Computed values

- ordered SbSeBr$_{0.25}$Cl$_{0.75}$ (space group No. 156), -3.6% axial strain in the [1$\bar{1}$00] direction: r²SCAN+D3(BJ) (remark: without LO-TO splitting) highest phonon wavenumber at q = 0 (without LO–TO splitting) 232 cm^-1